Simulation summary

crystal; symmetry; functional; result
PdIr2Mg8; Immm, orthorhombic; DFT-r2SCAN; D(EF) with spin-orbit interaction 0.39 per eV per atom
SnZnLa3; C2/m, monoclinic; DFT-r2SCAN; D(EF) with spin-orbit interaction 0.74 per eV per atom
Hf2TiIr2In3; Amm2; DFT-r2SCAN; D(EF) with spin-orbit interaction 0.26 per eV per atom
PuCoAl; Amm2; DFT-r2SCAN; D(EF) with spin-orbit interaction 0.76 per eV per atom
HfCo2Ga3; P6/mmm; DFT-r2SCAN; D(EF) with spin-orbit interaction 0.34 per eV per atom
RhCrTa6; I4/mmm, tetragonal; DFT-r2SCAN; "D(EF) with spin-orbit interaction 0.59 per eV per atom; cohesive energy with SOC 6.86 eV per atom"
SnRu2Ca2Si; P4mm, tetragonal; DFT-r2SCAN; D(EF) with spin-orbit interaction 0.34 per eV per atom
YNi2Sn2; P4/nmm; DFT-r2SCAN; D(EF) with spin-orbit interaction 0.50 per eV per atom